Formula  Symmetry  System  Theory  Result
Mo5Ag  C2/m  (110) surface, 7.7 Å film  EAM (force field)  surface formation energy 2.3 J/m^2
Mg3S2Se (1 0 0) surface  Immm, orthorhombic  film thickness 3.7 Å  PBEsol  surface formation energy 0.7 J/m^2
CuPt3Ca3  Cmcm, orthorhombic  substitutional Au on the Cu site (AuCu), 1 of 6 replaced  HSE06  average DOS within approximately ±0.4 eV of the Fermi level 0.301 states/eV per atom
Sn2PdMg2  I41/amd, tetragonal  -  PET-OMAD-S (machine-learned potential)  lowest zone-center optical phonon frequency (negative if imaginary) 52.58 1/cm